Task: estimate the r2SCAN+rVV10 result for the (001) facet of Y₅Bi₄Te (I4/m).
Answer: vacuum work function 3.6 eV

Q: What does r²SCAN give for the (110) facet of Li₄MgPd₆Ag₄Si₁₆ (F4̄3m)?
A: The vacuum work function is 4.4 eV.

Task: estimate the r²SCAN result for the (11-2) surface of LiHfAu4 (C2/m).
Answer: vacuum work function 4.4 eV

Q: What does r²SCAN give for the (061) surface of Y3Ge7 (Cmmm)?
A: The vacuum work function is 4.0 eV.

Q: What does r2SCAN+rVV10 give for the (101) surface of LaSnO (P4/nmm)?
A: The vacuum work function is 3.3 eV.

Q: What does PBEsol give for the (001) surface of Sr3AgZn (P21/m)?
A: The vacuum work function is 2.6 eV.

Task: estimate the r²SCAN result for the (001) surface of Ca3GdTe4 (Pmmm).
Answer: vacuum work function 2.7 eV

Task: estimate the r²SCAN result for the (111) surface of Sr2CaReO6 (P21/c).
Answer: vacuum work function 3.3 eV

Q: What does r²SCAN give for the (100) facet of Ca₂Zn₂Si₃ (Cmcm)?
A: The vacuum work function is 4.0 eV.

Task: estimate the r²SCAN result for the (011) surface of Ti3PtN (Cmcm).
Answer: vacuum work function 3.9 eV

Q: What does r²SCAN give for the (101̄4) facet of Sc₂AsSe (R3̄m)?
A: The vacuum work function is 3.3 eV.

Q: What does r2SCAN+rVV10 give for the (111) facet of HgIn₄Te₃ (P2/c)?
A: The vacuum work function is 4.3 eV.

Q: What does r²SCAN give for the (001) facet of YWC₂ (Pnma)?
A: The vacuum work function is 4.4 eV.

Q: What does r²SCAN give for the (201) surface of PrPd4Sb2 (P42/mnm)?
A: The vacuum work function is 4.2 eV.

Task: estimate the r²SCAN result for the (20-21) surface of ScSe (P63/mmc).
Answer: vacuum work function 3.1 eV

Task: estimate the r²SCAN result for the (001) facet of Sc₄Bi₂O (I4/mmm).
Answer: vacuum work function 2.9 eV

Q: What does r²SCAN give for the (112̄0) facet of SrPd₄Ga₆ (P6̄m2)?
A: The vacuum work function is 4.0 eV.

Task: estimate the r²SCAN result for the (130) facet of CeSc₂S₄ (Cmcm).
Answer: vacuum work function 3.0 eV

Task: estimate the r2SCAN+rVV10 result for the (001) facet of HfCu (P4/nmm).
Answer: vacuum work function 4.5 eV

Task: estimate the r²SCAN result for the (221) surface of A15 Zr3Sn (Pm-3n).
Answer: vacuum work function 3.6 eV

Task: estimate the r²SCAN result for the (111) facet of Fe₆AlB₂ (Immm).
Answer: vacuum work function 4.8 eV

Q: What does r²SCAN give for the (151) facet of MnPd₄ (Cmmm)?
A: The vacuum work function is 4.8 eV.

Task: estimate the r²SCAN result for the (001) facet of GeMoO₄ (C2/m).
Answer: vacuum work function 5.2 eV

Q: What does r2SCAN+rVV10 give for the (10-11) surface of kotulskite (PdTe) (P63/mmc)?
A: The vacuum work function is 4.9 eV.